At the r²SCAN level, tetragonal Ti2RhIr (P4/mmm) shows a net moment of 0.00 μB per atom.
At the r²SCAN level, NaScS2 (Fd-3m) shows a net moment of 0.00 μB per atom.
According to r2SCAN+rVV10, hexagonal Ca2Cu2Cl (P63/mmc) has a net moment of 0.00 μB per atom.
At the HSE06 level, tetragonal CsPb2Nb3O10 (P4/mmm) shows a net moment of 0.00 μB per atom.
According to HSE06, MgIn2Se4 (R-3m) has a net moment of 0.00 μB per atom.
According to r²SCAN, orthorhombic Ca2Ac3Ni2N3 (Cmmm) has a net moment of 0.00 μB per atom.
At the r2SCAN+rVV10 level, rhombohedral YF3 (R-3c) shows a net moment of 0.00 μB per atom.
At the r²SCAN level, In2Se3 (P31m) shows a net moment of 0.00 μB per atom.
At the r²SCAN level, orthorhombic K3Au5Cd2 (Cmmm) shows a net moment of 0.00 μB per atom.
According to r²SCAN, Rh2CoAl (Fm-3m) has a net moment of 0.75 μB per atom.
According to r2SCAN+rVV10, orthorhombic InSI (Pmmn) has a net moment of 0.00 μB per atom.
At the r²SCAN level, triclinic BaCdAs2O7 (P-1) shows a net moment of 0.00 μB per atom.
At the HSE06 level, tetragonal K2HgI4 (P-4m2) shows a net moment of 0.00 μB per atom.
At the r2SCAN+rVV10 level, orthorhombic AlPO4 (C2221) shows a net moment of 0.00 μB per atom.
At the r²SCAN level, tetragonal AcOsSi3 (I4mm) shows a net moment of 0.00 μB per atom.
At the r²SCAN level, Ag2GeMoO6 (R3) shows a net moment of 0.00 μB per atom.
According to vdW-DF3-opt2, IrOBr2 (Immm) has a net moment of 0.00 μB per atom.
At the r²SCAN level, cubic NaIn2Bi (Fm-3m) shows a net moment of 0.00 μB per atom.
At the r2SCAN+rVV10 level, rhombohedral BaCaNI (R-3m) shows a net moment of 0.00 μB per atom.
At the PBE level, trigonal In6Te5Se4 (P31m) shows a net moment of 0.00 μB per atom.
At the r²SCAN level, monoclinic MgScAl3SiN6 (P21) shows a net moment of 0.00 μB per atom.
At the r²SCAN level, orthorhombic Ra2Pd2Cd (Immm) shows a net moment of 0.00 μB per atom.
According to r2SCAN+rVV10, tetragonal Zn2PI (I-42d) has a net moment of 0.00 μB per atom.
At the PBE0 level, Hf5Ti3Ge4O24 (C2) shows a net moment of 0.00 μB per atom.
At the r2SCAN+rVV10 level, Cs2CuHCl6 (P42/mnm) shows a net moment of 0.00 μB per atom.
At the r²SCAN level, orthorhombic Zn2SbI (Pna21) shows a net moment of 0.00 μB per atom.
According to r2SCAN+rVV10, tetragonal Mg3ZrHg5 (P4/mmm) has a net moment of 0.00 μB per atom.
According to r2SCAN+rVV10, orthorhombic TaPt2 (Cmcm) has a net moment of 0.00 μB per atom.
At the r²SCAN level, trigonal Nb2PH2 (P-3m1) shows a net moment of 0.00 μB per atom.
According to r²SCAN, tetragonal YTiO3Cl (P4/nmm) has a net moment of 0.00 μB per atom.
At the r²SCAN level, skutterudite LaRu4Sb12 shows a net moment of 0.00 μB per atom.
According to r²SCAN, Na2CoNiGe2 (P-4m2) has a net moment of 0.00 μB per atom.